Within rev-vdW-DF2, a neutral Te vacancy (site 2 of 8) in WTiMo2Te8 (P1) (24-atom cell, from the pure elements) (remark: doubtful: it includes the strain energy of another functional's geometry) is found to have a formation energy of 1.57 eV.

Within r2SCAN+D3(BJ), a neutral Li interstitial in ordered Sn0.8Ge0.2Se2 (P-3m1) (45-atom host supercell, chemical potentials taken from the elemental phases) is found to have a formation energy of -1.80 eV.

Within r2SCAN meta-GGA, a neutral missing Ca atom in Ca2Ir4NiP3 (P-4m2) (30-atom host supercell, chemical potentials taken from the elemental phases) is found to have a formation energy of 3.61 eV.

A neutral In antisite on the As site in InGa2N2As (P3m1) (24-atom host supercell, chemical potentials taken from the elemental phases) was studied in SCAN (remark: doubtful: it includes the strain energy of another functional's geometry), where its formation energy equals 1.35 eV.

A neutral missing S atom (site 2 of 5) in ordered CdS0.875Se0.125 (Pmm2) (32-atom host supercell, chemical potentials taken from the elemental phases) was studied in r2SCAN meta-GGA, where its formation energy equals 3.18 eV.

Within PET-OMat-S (machine-learned potential), a neutral Se antisite on the Te site (site 1 of 2) in ordered GeSe0.25Te0.75 (Cm) (24-atom host supercell, chemical potentials taken from the elemental phases) is found to have a formation energy of -0.16 eV.

Within HSE06 hybrid DFT, a neutral Mo vacancy in W3Mo2GeSi9 (Fmm2) (45-atom cell, from the pure elements) (remark: doubtful: it includes the strain energy of another functional's geometry) is found to have a formation energy of 4.00 eV.

A neutral Te antisite on the Ge site in Y3GeTe2 (P-3m1) (24-atom host supercell, chemical potentials taken from the elemental phases) was studied in PET-OMAD-S (machine-learned potential), where its formation energy equals -0.88 eV.

Within mBEEF, a neutral missing Hf atom (17-fold site) in Hf3Cu6Ga5 (C2/m) (28-atom host supercell, chemical potentials taken from the elemental phases) (remark: doubtful: it includes the strain energy of another functional's geometry) is found to have a formation energy of 3.01 eV.

Within r2SCAN+D3(BJ)-ATM, a neutral As interstitial in MgRuAs (Pnma) (24-atom cell, from the pure elements) is found to have a formation energy of 3.01 eV.

Within HSE06 hybrid DFT, a neutral missing Zr atom (site 4 of 4) in Zr7C2N5 (C2/m) (42-atom host supercell, chemical potentials taken from the elemental phases) (remark: doubtful: it includes the strain energy of another functional's geometry) is found to have a formation energy of 8.27 eV.

Within GAM, a neutral Cu antisite on the As site in CsCuAs (C2/m) (36-atom host supercell, chemical potentials taken from the elemental phases) (remark: doubtful: it includes the strain energy of another functional's geometry) is found to have a formation energy of 1.61 eV.

A neutral missing Sb atom (site 1 of 8) in ordered In0.375Ga0.125Al0.5Sb (Pm) (32-atom host supercell, chemical potentials taken from the elemental phases) was studied in HSE06 hybrid DFT (remark: doubtful: it includes the strain energy of another functional's geometry), where its formation energy equals 2.61 eV.

A neutral missing Cl atom in CuIn2Se3Cl (P1) (35-atom host supercell, chemical potentials taken from the elemental phases) was studied in SevenNet-0 (machine-learned potential), where its formation energy equals 2.40 eV.

A neutral missing N atom (next to 3 Al and 1 Ga) in GaAl2N2As (P1) (24-atom host supercell, chemical potentials taken from the elemental phases) was studied in r2SCAN+SOC (remark: doubtful: it includes the strain energy of another functional's geometry), where its formation energy equals 4.18 eV.

A neutral C interstitial in La2AuGa7 (P-4m2) (30-atom host supercell, chemical potentials taken from the elemental phases) was studied in HSE06 hybrid DFT (remark: doubtful: it includes the strain energy of another functional's geometry), where its formation energy equals 2.74 eV.

A neutral Ru antisite on the Ir site in La2RuIrP2O2 (P-4m2) (32-atom host supercell, chemical potentials taken from the elemental phases) was studied in r2SCAN meta-GGA, where its formation energy equals -0.18 eV.

A neutral missing H atom in Ca5P3H (P63/mcm) (36-atom host supercell, chemical potentials taken from the elemental phases) was studied in DFT-LDA (remark: doubtful: it includes the strain energy of another functional's geometry), where its formation energy equals 1.41 eV.

Within r2SCAN+D3(BJ), a neutral Te vacancy (6-fold site) in TaTe5 (Cmcm) (36-atom cell, Ta-rich) (remark: doubtful) is found to have a formation energy of 0.21 eV.

A neutral missing Ag atom in CaYAgIn (F-43m) (32-atom host supercell, chemical potentials taken from the elemental phases) was studied in PET-OMat-S (machine-learned potential), where its formation energy equals 1.20 eV.

A neutral missing Cs atom in Cs2SrMnBr6 (P-3m1) (30-atom host supercell, chemical potentials taken from the elemental phases) was studied in r2SCAN meta-GGA, where its formation energy equals 4.53 eV.

Within optPBE-vdW, a neutral missing Al atom (site 1 of 3) in Al6PAs5 (C2) (48-atom host supercell, chemical potentials taken from the elemental phases) (remark: doubtful) is found to have a formation energy of 4.38 eV.

A neutral B-on-Pt antisite (12-fold site) in LaPt3B (Pm) (30-atom cell, from the pure elements) was studied in DFT (PBEsol), where its formation energy equals 3.26 eV.

Within PBEsol+D3(BJ), a neutral As antisite on the P site (site 3 of 4) in Ga6P4AsSb (P3m1) (36-atom host supercell, chemical potentials taken from the elemental phases) (remark: doubtful: it includes the strain energy of another functional's geometry) is found to have a formation energy of 0.09 eV.

A neutral missing Se atom in ordered CdS0.25Se0.5Te0.25 (Amm2) (32-atom host supercell, chemical potentials taken from the elemental phases) was studied in DFT (PBEsol), where its formation energy equals 2.28 eV.

Within vdW-DF, a neutral Ga antisite on the Si site in Ba2Ga3Si (Fmmm) (24-atom host supercell, chemical potentials taken from the elemental phases) (remark: doubtful: it includes the strain energy of another functional's geometry) is found to have a formation energy of 0.08 eV.

Within HSE06 hybrid DFT, a neutral Cd antisite on the Sn site in PbCdSnS3 (P3m1) (24-atom host supercell, chemical potentials taken from the elemental phases) is found to have a formation energy of -0.51 eV.

A neutral In antisite on the Y site (next to 6 In, 3 Pd and 5 Rh) in Y2Rh3PdIn2 (P3m1) (32-atom host supercell, chemical potentials taken from the elemental phases) was studied in r2SCAN+rVV10, where its formation energy equals 1.39 eV.

Within PET-OMAD-S (machine-learned potential), a neutral Te-on-Cd antisite (site 1 of 3) in Mg3Cd3S2Te4 (P1) (36-atom cell, from the pure elements) is found to have a formation energy of 2.27 eV.

Within HSE06 hybrid DFT, a neutral Fe antisite on the Mn site in MnRuFeAl (R3m) (32-atom host supercell, chemical potentials taken from the elemental phases) (remark: doubtful: it includes the strain energy of another functional's geometry) is found to have a formation energy of -0.87 eV.

Within DFT-LDA, a neutral Au vacancy (11-fold site) in Au7Ag2In2 (C2/m) (33-atom cell, from the pure elements) (remark: doubtful: it includes the strain energy of another functional's geometry) is found to have a formation energy of 1.40 eV.

Within MACE-MPA-0 (machine-learned potential), a neutral native Sn interstitial in ordered Sn0.2Si0.8C (Cm) (30-atom host supercell, chemical potentials taken from the elemental phases) is found to have a formation energy of 10.06 eV.